Crystal; Symmetry; Functional; Lowest zone-center optical phonon frequency (negative if imaginary) [cm-1]
B₃AlP₃As; Pmm2, #25; DFT (LDA); 104.0